Simulation summary

clean (101̄0) surface of InN, reaction NH3(g) → NH2* + H* (dissociative adsorption; NH2 goes to the In atom and H to the N atom) at two bonded surface atoms (bare In and bare N), 1.61 nm² cell
functional: rev-vdW-DF2//r2SCAN+rVV10
remark: not checked against measurements
E_ads of the unreacted molecule (negative = bound): -1.33 eV
reaction energy from separated reactants to product: -2.08 eV

gaseous CrO(OH), name: hydroxooxochromium
functional: ωB97M-V//ωB97X-D3(BJ)
spin multiplicity of the lowest electronic state: 4

I⁻ formation from gaseous CClBrI by electron-induced ion-pair dissociation, leaving CClBr⁺
functional: PBE0-D3(BJ)//ωB97X-D3(BJ)
remark: not checked against measurements
Eth (thermochemical, 0 K): 7.73 eV

slab model of the orthorhombic Pca21 ZrO₂ (001) surface (free-standing, 4 cation layers), polar axis c, with 2 H2O taken up on each face and 1 × (H⁺ taken off on the positive face and H⁺ added on the negative face) per 27 Å² cell
functional: LDA on r2SCAN+rVV10 geometries
remark: not checked against measurements; sensitive to the arrangement of H
vacuum level difference between the polar faces (positive minus negative): 0.37 eV

bare Ru(0001), reaction Ru(PhEt)(Et-chd) → Ru(PhEt)* + Et-chd* (Ru(PhEt)(Et-chd) = (1-ethyl-1,4-cyclohexadiene)(ethylbenzene)ruthenium) at a full inhibitor layer of acetic acid (bound by AcOH → C2H3O2* + ½ H2; 7.6 per nm²), less one molecule per cell,, 1.57 nm² cell
functional: optB88-vdW//r2SCAN+rVV10
remark: not checked against measurements; a surface atom is drawn up, over an unknown barrier; from a constrained structure, not a true saddle; its electronic state is in doubt
ETS relative to the separated reactants: 6.53 eV
surface reaction barrier starting from the adsorbed state: 7.33 eV
change in transition-state energy on inhibition, inhibited minus uninhibited, most favourable site on each surface: 8.35 eV

isolated slab with 6 metal-atom layers built from bulk P42/nmc HfO₂ in the (101) orientation, indexed on a 3.6 × 3.6 × 5.2 Å cell, 1×2 cell, bare, doped with 1 Si for Hf per 89 Å² cell, dopants in the second cation layer
functional: LDA on r2SCAN+rVV10 geometries
remark: not checked against measurements
Si substitution energy referenced to α-cristobalite (taken up) and monoclinic HfO₂ (given off): 0.588 eV per Si
dopant-induced shift in the vacuum-level step ΔE_vac (dopant side minus far side): -0.01 eV

amorphous InGaZnO₄, In atom (bonded to 5 O; 3.73 Å from the defect) at interstitial H (charge -1; as a hydroxyl; nearest metals Zn at 2.4 Å, Ga at 2.4 Å, Zn at 2.5 Å, In at 2.7 Å and In at 2.8 Å)
functional: HSE06 on r2SCAN geometries
remark: such values missed their lab check, which had only other elements; a learned potential made the glass; metals trap two of the electrons, and in HSE06 such forms are almost never as stable as charge +1
C_Q(¹¹⁵In): -327 MHz

gaseous S2F10⁺, doublet, cation of: disulfur decafluoride
functional: ωB97X-D3(BJ)
smallest sulfur-fluorine bond distance: 1.510 Å
longest S-F bond: 1.556 Å
S–S interatomic distance: 2.866 Å